At the r²SCAN level, titanium diselenide (TiSe2) in Pbcn ((001) biaxial strain, ε = -1.6%) shows a lowest q = 0 optical phonon frequency ν_opt (minus sign if imaginary) of 71.18 cm^-1. According to PET-OMat-S (machine-learned potential), Pt5In in P-62m ((0001) biaxial strain, ε = -0.8%) has a lowest q = 0 optical phonon frequency ν_opt (minus sign if imaginary) of 35.33 cm^-1. At the HSE level, CsKSe in P4_2/mmc shows a lowest q = 0 optical phonon frequency ν_opt (minus sign if imaginary) of 42.95 cm^-1. According to r²SCAN, TlMgInI2Br4 in C2 has a lowest q = 0 optical phonon frequency ν_opt (minus sign if imaginary) of 29.07 cm^-1, a mean electronic dielectric constant ε_∞ of 3.885 and a directionally averaged long-wavelength refractive index of 1.971. At the r²SCAN level, TaNiCuSi2 in I-4m2 shows a lowest q = 0 optical phonon frequency ν_opt (minus sign if imaginary) of 139.3 cm^-1. According to GGA-PBEsol, InGaP2 in Cmmm (at 1.5 GPa) has a lowest q = 0 optical phonon frequency ν_opt (minus sign if imaginary) of 10.49 cm^-1. According to r²SCAN, L12 PtNi3 in Pm-3m (+0.5% biaxial strain in the (001) plane) has a lowest q = 0 optical phonon frequency ν_opt (minus sign if imaginary) of 148.8 cm^-1. According to PET-OMAD-S (machine-learned potential), CdMgPtSb in F-43m has a lowest q = 0 optical phonon frequency ν_opt (minus sign if imaginary) of 17.98 cm^-1. According to GGA-PBEsol, Co8N in Fm-3m (strained +3% in shear between [001] and [110]) has a lowest q = 0 optical phonon frequency ν_opt (minus sign if imaginary) of 112.2 cm^-1. According to r²SCAN, In3N2P in P31m has a lowest q = 0 optical phonon frequency ν_opt (minus sign if imaginary) of 69.11 cm^-1. At the HSE level, TiNbCoSi2 in I-4m2 (at 7.5 GPa) shows a lowest q = 0 optical phonon frequency ν_opt (minus sign if imaginary) of 120.1 cm^-1. At the GGA-PBEsol level, Sr2MnSnO6 in I4/m (-2.4% biaxial strain in the (001) plane) shows a lowest q = 0 optical phonon frequency ν_opt (minus sign if imaginary) of 117.4 cm^-1.